Relaxed structures from a DFT study of the aqueous cleavage of the Ge-O bond of Ge(OH)-OGeOH (a cluster model of GeO) by HF with H3O⁺; 3 further explicit waters, its parts already together

They can include metastable forms and fragments. Learned potentials proposed many of the starting structures.

The reactants' complex (1 F, 2 Ge, 12 H and 7 O atoms, charge +1, singlet), relaxed in B3LYP-D4 in a continuum of water:
22
pbc="F F F"
O -1.097 -1.28 1.542
Ge -2.499 -0.055 1.446
O -1.599 1.093 0.33
Ge -1.816 1.576 -1.43
O -2.36 -0.122 -1.926
F 1.633 -1.018 -1.754
O -0.473 -1.885 -1.066
O 0.852 1.751 1.031
O 1.861 1.613 -1.298
O 1.433 -0.451 2.161
H -1.33 -2.045 2.098
H -2.596 -0.184 -2.868
H 0.696 -1.397 -1.437
H -0.122 1.565 0.83
H 1.172 0.91 1.54
H -0.592 -1.768 -0.091
H 1.318 1.735 0.106
H -1.184 -1.314 -1.457
H 1.831 0.651 -1.518
H 2.791 1.875 -1.376
H 0.535 -0.843 2.014
H 1.545 -0.407 3.124

The products' complex (1 F, 2 Ge, 12 H and 7 O atoms, charge +1, singlet), relaxed in B3LYP-D4 in a continuum of water:
22
pbc="F F F"
O -1.94 0.745 -2.127
Ge -1.073 -0.098 -3.488
O -0.923 -1.706 -2.573
Ge -1.435 -1.312 1.368
O -0.103 -1.684 -0.09
F -2.637 -0.621 0.132
O -0.686 0.531 1.66
O 2.156 -0.388 0.077
O 1.765 0.465 2.718
O -0.389 2.144 -0.346
H -2.219 0.175 -1.373
H 0.768 -1.162 -0.058
H 0.189 0.531 2.146
H 0.535 2.136 -0.64
H 1.932 -0.205 3.401
H -0.568 1.148 0.852
H 2.169 0.391 -0.5
H 2.142 -0.028 0.993
H 2.13 1.292 3.072
H -0.481 -2.399 -3.092
H -0.434 -1.692 -1.046
H -0.899 1.736 -1.088

An intermediate (1 F, 2 Ge, 12 H and 7 O atoms, charge +1, singlet), relaxed in B3LYP-D4 in a continuum of water:
22
pbc="F F F"
O -1.839 0.493 -1.84
Ge -2.987 1.896 -1.316
O -2.572 1.77 0.424
Ge -1.894 0.682 1.737
O 0.032 1.323 1.404
F 0.667 -2.199 0.741
O 1.938 -1.245 -0.987
O 0.72 1.066 -1.174
O -1.616 -0.908 0.407
O 1.525 -0.446 2.657
H -1.951 0.22 -2.766
H 0.32 1.312 0.445
H 1.102 1.802 -1.678
H 1.291 -1.772 -0.119
H 1.522 -0.34 -1.148
H 1.853 -1.748 -1.815
H 1.308 -1.191 2.055
H -0.185 0.901 -1.549
H -1.625 -0.573 -0.532
H -0.779 -1.428 0.543
H 0.682 0.734 1.902
H 2.488 -0.348 2.608

An intermediate (1 F, 2 Ge, 12 H and 7 O atoms, charge +1, singlet), relaxed in B3LYP-D4 in a continuum of water:
22
pbc="F F F"
O -2.67 -0.365 -2.15
Ge -1.998 -1.746 -1.194
O -0.21 -1.08 -1.153
Ge 0.773 0.636 -1.488
O -0.279 1.613 -0.089
F -0.494 1.134 -2.756
O 1.396 -2.623 0.168
O 0.451 0.814 2.274
O -2.902 1.689 -0.195
O 2.681 -0.696 1.654
H -1.985 0.234 -2.523
H -1.29 1.645 -0.141
H 0.418 -1.724 -0.665
H 2.029 -3.09 -0.399
H 0.703 1.531 2.876
H 1.935 -1.991 0.703
H 1.28 0.3 2.117
H -0.017 1.348 0.857
H -3.093 1.039 -0.904
H -3.235 2.538 -0.527
H 3.315 -0.186 1.123
H 3.192 -1.019 2.413

An intermediate (1 F, 2 Ge, 12 H and 7 O atoms, charge +1, singlet), relaxed in B3LYP-D4 in a continuum of water:
22
pbc="F F F"
O 0.013 2.083 -1.35
Ge -1.319 2.057 -0.129
O -1.671 0.191 -0.276
Ge -1.279 -1.355 -1.526
O 0.437 -0.57 -1.859
F -0.684 -2.349 -0.036
O 2.443 2.269 -0.036
O 0.671 -1.072 1.9
O -3.506 -0.514 1.478
O 2.185 -0.292 -0.018
H 0.23 1.185 -1.708
H 0.794 -0.847 -2.719
H 0.096 -1.621 1.317
H 1.626 2.43 -0.564
H 3.179 2.588 -0.582
H 2.359 0.717 0.016
H 1.075 -1.69 2.529
H -3.169 -1.193 2.084
H -2.383 -0.09 0.382
H -4.288 -0.917 1.067
H 1.668 -0.566 0.824
H 1.521 -0.443 -0.794

An intermediate (1 F, 2 Ge, 12 H and 7 O atoms, charge +1, singlet), relaxed in B3LYP-D4 in a continuum of water:
22
pbc="F F F"
O -0.163 2.248 2.71
Ge 0.688 0.607 2.862
O -0.426 -0.227 1.681
Ge -2.148 0.195 1.025
O -1.474 2.114 0.436
F -1.776 -0.405 -0.74
O 0.973 -1.942 0.37
O 0.176 1.317 -1.573
O -0.709 -2.819 -1.368
O 2.372 -0.169 -0.83
H 0.243 2.957 3.236
H -0.812 2.025 -0.301
H 0.162 1.761 -2.436
H 0.369 -1.322 0.925
H 1.589 -1.295 -0.146
H 0.359 -2.387 -0.317
H 1.667 0.431 -1.179
H -0.469 0.584 -1.639
H -1.232 -3.589 -1.093
H -1.298 -2.043 -1.25
H -0.96 2.429 1.233
H 2.868 -0.472 -1.606

The reactants' complex (1 F, 2 Ge, 12 H and 7 O atoms, charge +1, singlet), relaxed in B3LYP-D4 in a continuum of water:
22
pbc="F F F"
O -1.303 -2.234 -2.52
Ge -1.84 -0.766 -3.512
O -2.201 0.243 -2.042
Ge -2.727 0.186 -0.339
O -1.258 1.375 0.221
F -0.788 -1.725 1.647
O 0.344 -1.727 -0.45
O -0.314 0.826 2.539
O 1.103 0.894 -0.783
O 2.278 1.416 1.633
H -1.019 -2.981 -3.074
H -0.407 1.285 -0.317
H 0.637 1.005 2.357
H -0.296 -1.73 0.713
H 0.667 -0.812 -0.637
H -0.273 -1.95 -1.198
H 2.578 2.32 1.825
H -0.417 -0.141 2.411
H 1.664 1.141 -0.007
H 1.513 1.284 -1.57
H -0.954 1.247 1.198
H 3.015 0.845 1.904

An intermediate (1 F, 2 Ge, 12 H and 7 O atoms, charge +1, singlet), relaxed in B3LYP-D4 in a continuum of water:
22
pbc="F F F"
O -2.231 -0.233 -3.232
Ge -3.172 -0.941 -1.87
O -1.874 -0.42 -0.54
Ge -1.725 -0.797 1.364
O 0.2 -1.318 1.11
F -0.062 0.65 -1.876
O -1.231 1.133 1.632
O 0.692 1.977 0.262
O 2.186 0.271 1.911
O 1.122 -1.615 -1.288
H -1.373 0.177 -2.965
H 0.519 -1.504 0.155
H 0.515 1.529 -0.607
H -0.43 1.532 1.067
H 0.75 -0.776 -1.663
H -1.113 1.398 2.561
H 1.412 1.464 0.688
H -1.085 0.064 -0.989
H 2.22 0.589 2.828
H 3.058 -0.121 1.743
H 0.72 -2.332 -1.802
H 0.903 -0.727 1.512
